Q: What does r²SCAN+rVV10 give for orthorhombic ThPtO4 [P21212, #18]?
A: The density is 10.03 g/cm³ and the cohesive energy is 6.15 eV/atom.

Q: What does r2SCAN give for Fr3CrO4F [I4/mcm]?
A: The calculated band gap is 3.33 eV.